Calculated properties

## reaction Mo(PhMe)2* → Mo(cyclo[C(CH2)CHCHCHCHCH])(PhMe)* + H* on Mo(110) precovered with 1.1 PhMe per nm², 1.75 nm² surface supercell
rev-vdW-DF2 results
remark: this method missed its lab check on clean surfaces' barriers; the barrier may be far too high, as the path may not begin at the reactant's lowest pose
activation energy from the adsorbed reactant: 0.41 eV
transition-state destabilization relative to the clean surface, both energies referenced to the gas (positive = less stable): 0.35 eV

## NH₃* → NH₂* + H* on Ru(101̄5) precovered with 1.2 dmpd nm⁻², 1.69 nm² cell, dmpd: 2,4-dimethylpentadienyl
rev-vdW-DF2 results
remark: this method missed its lab check on clean surfaces' barriers
activation energy from the adsorbed reactant: 0.89 eV
reverse barrier height, Eb,rev, from products at infinite separation on the surface: 1.41 eV

## the reaction SiH3CH3* → CH3* + SiH3* on Si-terminated CoSi2(111) precovered with 4.0 (Cp) per nm², 1.49 nm² cell
rev-vdW-DF2 results
remark: this method missed its lab check on clean surfaces' barriers; the layer has a lower arrangement that the search missed; the barrier may be too high, as the path starts above the reactants' lowest state; a structure isn't fully relaxed; the barrier may be too low, as DFT didn't follow the whole path
activation energy from the adsorbed reactant: 2.69 eV
energy of the activated complex relative to the reactant in the gas phase: 2.34 eV

## elementary step Rh(CH₂CHCHCH)* + * → Rh* + CH₂CHCHCH* on Rh(100)
optB88-vdW//rev-vdW-DF2 results
remark: the same calculation in rev-vdW-DF2 missed its lab check
activation energy from the adsorbed reactant: 0.30 eV

## elementary step HCOOH* → CHOH* + O* on CH₂CHCH₂-covered Ir(211) with 1.8 preadsorbed CH₂CHCH₂ per nm², 1.09 nm² surface supercell
r²SCAN+rVV10//rev-vdW-DF2 results
remark: the same calculation in rev-vdW-DF2 missed its lab check on clean surfaces' barriers
activation energy from the adsorbed reactant: 0.78 eV
reverse barrier height, Eb,rev, from products at infinite separation on the surface: 1.28 eV
transition-state destabilization relative to the clean surface, both energies referenced to the gas (positive = less stable): 0.14 eV

## surface reaction SiH₂I₂* → SiHI₂* + H* on silicon-terminated tetragonal WSi₂(112) precovered with 9.6 CO/nm², 1.24 nm² surface supercell
rev-vdW-DF2 results
remark: this method missed its lab check on clean surfaces' barriers; the surface itself rearranges; the layer rearranges into a lower form than its reference; an adsorbed state may be short-lived; the layer has a lower arrangement that the search missed; counts from the reactant's rearranged layer; the search may have missed a lower arrangement of the layer; may include a further rebuilding of the surface; the layer is metastable; only an estimate, as no saddle converged; the top lies below the separated reactants or products
activation energy from the adsorbed reactant: 1.45 eV

## surface reaction CH₂C(CH₂)NH₂_ads → CH₂C(CH₂)NH_ads + H_ads on NiSi(010) terminated by both Ni and Si atoms (axis convention b < a < c)
RPBE//rev-vdW-DF2 results
activation energy from the adsorbed reactant: 0.99 eV

## adsorbed CH₃OH → adsorbed CH₂OH + adsorbed H on θ-CuAl₂(101) with Al/Cu termination
rev-vdW-DF2 results
remark: this method missed its lab check
activation energy from the adsorbed reactant: 1.75 eV
energy of the activated complex relative to the reactant in the gas phase: 1.01 eV

## the reaction Al(N(CH3)2)(Cp)* → Al(N(CH3)2)* + (Cp)* on Al-terminated NiAl(100)
optB88-vdW//rev-vdW-DF2 results
remark: the same calculation in rev-vdW-DF2 missed its lab check; an adsorbate's ring lies on the surface, and has nearly left its metal; the saddle is mainly another motion than the bond's breaking
activation energy from the adsorbed reactant: 1.08 eV

## the reaction Si2Cl6* → SiCl2SiCl3* + Cl* on Si-terminated NbSi2(10-12) precovered with 5.2 I per nm², 1.53 nm² cell
rev-vdW-DF2 results
remark: this method missed its lab check on clean surfaces' barriers; DFT didn't follow the whole path
activation energy from the adsorbed reactant: 1.14 eV
energy of the activated complex relative to the reactant in the gas phase: 0.56 eV